Simulation summary

Sr21Co14O43 (P-1, #2); r²SCAN+U; magnetic moment 0.00 μ_B/atom